Task: estimate the r²SCAN result for orthorhombic Mg$_5$Zn$_2$In [Fmmm, No. 69].
Answer: lattice constant c 13.04 Å

Task: estimate the GGA-PBEsol result for a substitutional Pb impurity at the Ga site (next to 6 Ga and 6 V) in trigonal V$_3$MnGa$_2$C$_2$ [P3m1, No. 156] (doped with 25% lead) (remark: doubtful).
Answer: lattice constant c 12.59 Å and change in volume per atom 4.899 %

Q: What does r²SCAN give for a substitutional Ba impurity at the La site in hexagonal LaPdP [P6$_3$/mmc, No. 194] (1/8 substitution) (remark: doubtful: the k-mesh, or the interpolation on it, may be too coarse)?
A: The lattice constant c is 8.126 Å.

Task: estimate the r²SCAN result for tetragonal SrGa$_6$ [P4/mmm, No. 123] (remark: doubtful: two programs disagree under PBEsol).
Answer: lattice constant c 7.737 Å

Task: estimate the r²SCAN result for a substitutional Cu impurity at the Ni site (site 1 of 5) in tetragonal Fe$_3$CoNi$_{12}$ [P4/mmm, No. 123] (doped with 8.33% copper) (remark: doubtful).
Answer: lattice constant c 13.90 Å

Q: What does GGA-PBEsol give for Al substituting for Ga (site 2 of 3) in Sr2Au3Ga4Sb [C222] (1 in 12)?
A: The lattice constant c is 10.98 Å, the mean distance from the doped site to its 4 nearest neighbours is 2.581 Å and the change in volume per atom is -0.192 %.

Task: estimate the r²SCAN result for a substitutional Zn impurity at the Pd site (site 2 of 4) in tetragonal Pd$_9$AgBi$_2$ [P4/mmm, No. 123] (1/18 substitution).
Answer: lattice constant c 12.25 Å, mean distance from the doped site to its 12 nearest neighbours 2.878 Å and change in volume per atom 0.433 %

Task: estimate the r²SCAN result for trigonal CsKSeF$_6$ [P312, No. 149] (remark: doubtful).
Answer: lattice constant c 5.812 Å